Calculated properties

compound, space group, case, theory, remark, electron affinity [eV], experiment
iridium bismuth selenide (IrBiSe), P2_13, "(001) surface, film 6.3 angstroms in thickness", DFT-r2SCAN, -, 4.30, -
strontium magnesium chromium nitride (SrMg2CrN4), Pmn2_1, "(010) surface, film 11.2 angstroms in thickness", HISS, -, 1.98, -
AcAt3, -, "(0001) film, about 12 Å thick, with Cl for the outermost At", DFT-r2SCAN, -, 2.60, -
In5N2AsSb2(010) slab, Cm, film 6.0 angstroms in thickness, r²SCAN+SOC, -, 4.35, -
beryllium nitride (Be3N2), -, "thin film exposing the (10-10) face, ca. 7 Å thick", DFT (LDA), -, 1.63, -
Y4N2STe2(110) slab, C2/m, film 11.1 angstroms in thickness, DFT-HSE06, -, 2.94, -
Cu2Ca2PAs(11-20) slab, P-6m2, film 4.1 angstroms in thickness, DFT-PBEsol, -, 3.02, -
beryllium silver tin sulfide (BeAg2SnS4), I-42m, "(100) surface, film 7.9 angstroms in thickness", DFT-r2SCAN, -, 4.47, -
cesium uranium oxide (Cs2UO4), I4/mmm, "(100) surface, film 4.4 angstroms in thickness", PBEsol+U, -, 1.28, -
MoWS2Se2, -, free-standing 2D crystal, N12, doubtful, 3.37, -
Na4OI2(100) slab, I4/mmm, film 4.6 angstroms in thickness, HISS, -, 1.83, -
lead sulfide (PbS), P2_1/m, "(010) surface, film 6.0 angstroms in thickness", EV93, -, 3.58, PbS (Fm-3m): electron affinity 4.6 eV (300 K)
magnesium cadmium zinc telluride (Mg2CdZnTe4), R3m, "(11-20) surface, film 6.7 angstroms in thickness", optB88-vdW, -, 3.46, -
ZrSn2Se6, R-3, "sheet, 2 layers", rVV10, "doubtful: the cells may differ in a second way, such as a distortion that only some of them made, so their differences needn't come from the stated change", 5.90, -
TiCs2Br5I(100) slab, I4mm, film 11.5 angstroms in thickness, DFT-HSE06, -, 4.31, -
francium thallium rhodium fluoride (Fr2TlRhF6), Fm-3m, "(110) surface, film 9.8 angstroms in thickness", TM, -, 3.08, -
ZrNaRb2OF5(100) slab, I4mm, film 9.2 angstroms in thickness, DFT-HSE06, -, 1.61, -
barium zinc phosphide (Ba3Zn2P4), C2/m, "(010) surface, film 4.3 angstroms in thickness", DFT-HSE06, -, 1.73, -
protactinium chloride (PaCl4), -, "thin film exposing the (001) face, roughly 8 Å in thickness, outermost Cl sites occupied by F", DFT-r2SCAN, -, 5.00, -
ordered InP0.4As0.6(100) slab, I-4m2, film 8.5 angstroms in thickness, HISS, -, 3.75, -
strontium cadmium oxide (Sr2CdO3), P-3m1, "(10-10) surface, film 12.3 angstroms in thickness", DFT-HSE06, -, 2.04, -
yttrium bismuth oxide (YBiO4), P2/c, "(001) surface, film 8.2 angstroms in thickness", DFT-PBEsol, -, 6.16, -
magnesium bismuth nitride (Mg6Bi2N), Fm-3m, "(111) surface, film 10.4 angstroms in thickness", mTASK, -, 2.31, -
CaRbBrI2(010) slab, P2_1/m, film 6.9 angstroms in thickness, DFT-PBEsol, -, 2.50, -